Calculations on thallium(I) orthovanadate in Imm2, #44 with r2SCAN yield a formation energy of -1.69 eV/atom.
Calculations on potassium strontium vanadate in P2_12_12_1, #19 (spin polarisation off) with r2SCAN yield a density of 3.72 g/cm³ and a cohesive energy of 5.55 eV/atom.
With r2SCAN, we obtain for Ge1 Ta2 V3 in P6_3/mmc, #194 a density of 10.90 g/cm³, an energy above competing phases of 16 meV/atom, a cohesive energy of 5.89 eV/atom and a states at Fermi level of 1.16 per eV per atom.
Calculations on Ba2 Bi1 La1 O6(1 1 -1) surface in C2/m, #12 with r2SCAN+rVV10 yield a surface energy of 1.05 J/m2.
Calculations on monoclinic Nb6C5 with r2SCAN yield an elongation of the equilibrium shape of 1.04, a flatness of the equilibrium shape of 1, a share of the equilibrium shape on its main form of face of 67 %, a mean surface energy of the equilibrium shape of 1.94 J/m², a formation energy of a 5 nm particle of -0.481 eV per atom and a sphericity of the equilibrium shape of 0.81.
With r2SCAN+rVV10, we obtain for tetragonal scheelite BVO (remark: no self-trapped carrier was found) a hole self-trapping energy of 0.00 eV.
With r2SCAN, we obtain for Sb1 Zr2(1 1 0) surface in I4/mmm, #139 a surface energy of 1.38 J/m2.
With r2SCAN, we obtain for O8 Pt3 Sr2 in C2/m, #12 a net magnetic moment of 0.00 μB/atom.
Calculations on TlLa2I2 in R-3m with r2SCAN+rVV10 yield a formation energy of -1.19 eV/atom.
Calculations on L10 PdZn in P4/mmm with r2SCAN+rVV10 yield a formation energy of -0.60 eV/atom.
With an estimate of Ce³⁺'s light (r2SCAN+U ΔSCF and a learned potential's force constants), we obtain for KNa2GdBr6 in R3 an estimated Stokes shift of Ce³⁺ of 0.11 eV and an estimated width of each of Ce³⁺'s two emission bands at 300 K of 126 meV.
With the RPA on parting layers (on PBEsol's orbitals, with r2SCAN+D4's spacing and relaxation), we obtain for silicon monoselenide in Cmc2_1, #36 an exfoliation energy by the RPA of 15.2 meV/Å².
Calculations on Ag1 Cd1 Cu1 Se4 Si1 in I-4, #82 with r2SCAN yield a formation energy of -0.45 eV/atom.
Calculations on Lu2 O5 Zr1 in C2/c, #15 with r2SCAN yield a shear modulus of 67 GPa and a Young's modulus of 178 GPa.
Calculations on Bi1 Ga1 O3(0 1 0) surface in Pcca, #54 with r2SCAN+rVV10 (remark: about 1.8 eV more on a face of like energy) yield a semilocal electron affinity of 2.55 eV and a semilocal ionisation energy of 4.90 eV.
With evGW0, we obtain for Al4CO4 in Cmc21 a theoretical band gap of 6.51 eV.
Calculations on Cr1 Pb4 Sn11 Te16 in I4/mmm, #139 with r2SCAN+rVV10 yield a volume of 31.8 Å³/atom.
With DD-r2SCANH with spin-orbit coupling, we obtain for F6 Ga1 Tl1 in R-3, #148 a theoretical band gap of 7.66 eV.
With r2SCAN+rVV10, we obtain for Sc3Bi2Se in P63/mmc a formation energy of -1.15 eV/atom.
With DD-r2SCANH with spin-orbit coupling, we obtain for Ca2Zr3O8 in C2/m an excess of the least direct gap over the band gap by DD-r2SCANH of 0.11 eV.
With PBEsol, we obtain for C2 Cr3 Ga1 in P6_3/mmc, #194 a volume of 10.0 Å³/atom.
With r2SCAN+rVV10, we obtain for Al2 Mg3 Se6 in R-3m, #166 a net magnetic moment of 0.00 μB/atom.
Calculations on B4 Dy1 Ir6(11-22) surface in P6/mmm, #191 (slab: large) with r2SCAN yield an adsorption energy of C by r2SCAN of 1.49 eV, an adsorption energy of O by r2SCAN of -1.21 eV and an adsorption energy of C less that of O by r2SCAN of 2.696 eV.
Calculations on Au1 N1 Ti3(1 1 1) surface in Pm-3m, #221 with r2SCAN yield a work function of 4.63 eV.